Computed values

Calculations on C40H24F4N2O8Rh2 (space group P-1) with r2SCAN+rVV10 yield a nitrogen electric field gradient (Vzz) of -6.67 ×10²¹ V/m², an asymmetry parameter of the electric field gradient at N of 0.21, a magnitude of CQ(N) of 3.30 MHz, a highest N NQR frequency of 2.65 MHz, a rhodium electric field gradient (Vzz) of -9.04 ×10²¹ V/m² and an asymmetry parameter of the electric field gradient at Rh of 0.39.
Calculations on C₈H₅N₄NaO₄ (space group P-1) with r2SCAN+rVV10 yield a conduction-band effective mass at 12° from the a axis of 3.0 m_e and an electron effective mass at 18° from the c axis of 8.5 m_e.
With DFT (r2SCAN), we obtain for La₂Pt₄SnSb₃ (space group P-4m2) a CIELAB lightness of 76, a colour parameter a* of -3, a b* value of 6 and a C*ab of 6.
Calculations on silica (space group P2₁/c) with DFT (r2SCAN) yield a nearest-neighbour bond length d(Si–O) of 1.61 Å.